Task: estimate the MS-PBEl result for Al2Mo3 (#127) (at a pressure of 10 GPa).
Answer: DOS near EF (about ±0.2 eV) 0.738 states/eV per atom

Q: What does optPBE-vdW give for Ga2Mn6C (#225)?
A: The formation energy is -0.11 eV per atom.

Q: What does LDA give for SrCd2As2 (P-3m1) (+1.6% uniaxial strain along [0001], other dimensions held) (remark: without LO-TO splitting)?
A: The ω_max(Γ) is 179 1/cm.

Task: estimate the OFR2 result for Al2Cr2C3 (C2/m).
Answer: DOS near EF (about ±0.2 eV) 0.503 states/eV per atom

Q: What does HSE06 give for CuCoTa2 (#139)?
A: The calculated band gap Eg is 0.00 eV.

Task: estimate the RPA@PBEsol result for Cr2MnB4 (#71) (remark: doubtful: it includes the strain energy of another functional's geometry).
Answer: formation energy -0.37 eV per atom

Q: What does HSEsol give for Cd4PbS3Se2 (#107)?
A: The calculated band gap Eg is 0.00 eV.

Q: What does r²SCAN give for CuRu9Fe2 (#123) (+1.5% biaxial (001) strain at constant perpendicular cell length) (remark: doubtful)?
A: The magnetic moment is 0.11 Bohr magnetons per atom.